{"formula": "PtSi₂Ti", "case": "(010)-oriented slab, about 9 Å thick (on the ordered crystal's own axes), with Al for the outermost Si", "xc": "DFT-PBE", "WF [eV]": 4.51}
{"formula": "Ga₄SSeTe₂", "case": "Ge incorporated on the Ga sublattice (next to 1 Ga, 1 S and 2 Te) in a sheet, 25% Ge", "xc": "DFT-PBEsol", "WF [eV]": 4.00}